Simulation summary

DFT (LDA) gives nitrous oxide (N2O) in Pnma (at 4 GPa) (remark: doubtful) a hole mass (harmonic mean over directions) of 4.457 m_e.
DFT-r2SCAN gives MgPb2SnTe4 in P2/m a hole mass (harmonic mean over directions) of 0.066 m_e.
MS-B86bl predicts that PbHgSSe in P3m1 has a hole mass (harmonic mean over directions) of 0.656 m_e.
PBEsol+D3 gives C3BrN in P2_1/m (at 8 GPa) a hole mass (harmonic mean over directions) of 0.745 m_e.
DFT (LDA) predicts that PbSb2O6 in P-31m (+1.5% uniaxial strain along [1-100]) has a hole mass (harmonic mean over directions) of 0.680 m_e, an energy relative to the unstrained cell of 1.437 meV/atom and a uniaxial stress, positive in tension of 2.142 GPa.
r2SCAN+rVV10 gives YInHf2O7 in Imma (remark: doubtful) a hole mass (harmonic mean over directions) of 1.112 m_e.
rev-vdW-DF2 predicts that Sc2SeTe2 in R3m (+2.4% biaxial strain in the (0001) plane, other dimensions held) has a hole mass (harmonic mean over directions) of 0.295 m_e, an energy relative to the unstrained cell of 9.235 meV/atom and a mean in-plane stress, positive in tension of 2.214 GPa.
DFT-PBEsol predicts that SnHg2ZnTe4 in R3m (remark: doubtful: the gap is so narrow that the bands may be inverted) has a hole mass (harmonic mean over directions) of 0.378 m_e.
DFT-r2SCAN predicts that CrGe2 in P6_222 has a hole mass (harmonic mean over directions) of 1.371 m_e.
rev-vdW-DF2 gives In3GaS4 in Cm (+2% biaxial strain in the (100) plane) a hole mass (harmonic mean over directions) of 0.138 m_e, an energy relative to the unstrained cell of 5.329 meV/atom and a mean in-plane stress, positive in tension of 1.690 GPa.
TASK gives SrCaPd2O6 in Amm2 (-2.4% uniaxial strain along [010]) a hole mass (harmonic mean over directions) of 2.094 m_e.
DFT (LDA) predicts that LiScNiSi in F-43m has a hole mass (harmonic mean over directions) of 0.441 m_e, a shear modulus (Hill average) of 87.97 GPa, a Young's modulus (Hill average) of 215.2 GPa, an elastic constant C11 of 222.5 GPa and an elastic constant C12 of 83.28 GPa.
TM predicts that sodium selenide (Na2Se) in Pn-3m (on the lattice of Ag2Se) has a hole mass (harmonic mean over directions) of 0.789 m_e.
rVV10 predicts that CH3N3O2Se in P-1 (-0.8% biaxial strain in the (010) plane) (remark: doubtful) has a hole mass (harmonic mean over directions) of 3.728 m_e.
rVV10 predicts that PbSnMgTe3 in C2/m (C2 order with 57% unlike pairs) has a hole mass (harmonic mean over directions) of 0.132 m_e.
WC predicts that Hg3SbI3 in Pm has a hole mass (harmonic mean over directions) of 0.068 m_e.
DFT-r2SCAN gives LaGaWO6 in P312 a hole mass (harmonic mean over directions) of 2.239 m_e.
DFT-r2SCAN predicts that Sr2As2O2Se3 in C2/m has a hole mass (harmonic mean over directions) of 0.298 m_e.
rVV10 predicts that C10H4Cl2N4S4 in P2_1/c has a hole mass (harmonic mean over directions) of 0.930 m_e.
DFT-PBEsol predicts that Sc2Ga4AlInO12 in C2 (remark: doubtful) has a hole mass (harmonic mean over directions) of 2.376 m_e.
DFT-r2SCAN gives Mg4Cd4Te3SSe4 in P1 a hole mass (harmonic mean over directions) of 0.526 m_e.
SCAN gives Zr3Pt2NiSi3 in Imm2 (on the lattice of Ti3Pt2NiSi3) a hole mass (harmonic mean over directions) of 1.103 m_e.
SCAN+rVV10 predicts that YGeTaO6 in P-31m has a hole mass (harmonic mean over directions) of 3.814 m_e and an energy relative to the P-31c order of 17.04 meV/atom.
r2SCAN+D3(BJ) predicts that thiourea (CH4N2S) phase VI in Pnma (at 1 GPa) has a hole mass (harmonic mean over directions) of 1.883 m_e.
rMS-RPBEl predicts that Pt3PdS8 in R-3m (remark: doubtful) has a hole mass (harmonic mean over directions) of 1.858 m_e.
DFT-r2SCAN predicts that boron phosphide (BP) in P6_3/mmc (+1.5% biaxial strain in the (0001) plane) has a hole mass (harmonic mean over directions) of 0.392 m_e.
HSE06+D3 predicts that C2H7N3S2 in P-1 (remark: doubtful: two programs disagree under rVV10) has a hole mass (harmonic mean over directions) of 4.619 m_e.
DFT-PBEsol gives Mg3Zn2Te5 in Cm a hole mass (harmonic mean over directions) of 0.306 m_e.
PBEsol+D3 gives CdHgZn3Se5 in Imm2 (+1% biaxial strain in the (001) plane) a hole mass (harmonic mean over directions) of 0.149 m_e.
DFT-PBEsol predicts that cubic barium titanate (remark: doubtful) has a hole mass (harmonic mean over directions) of 1.128 m_e.
DFT-HSE06 gives manganese hexafluorozirconate (MnZrF6) in R-3 (remark: doubtful) a hole mass (harmonic mean over directions) of 1.643 m_e and a largest spin moment on one atom of 4.667 μB.
r2SCAN+rVV10 predicts that magnesium cyanamide (MgCN2) in R-3m (-3% uniaxial strain along [0001], other dimensions held) has a hole mass (harmonic mean over directions) of 1.113 m_e, an energy relative to the unstrained cell of 13.42 meV/atom and a uniaxial stress, positive in tension of -13.15 GPa.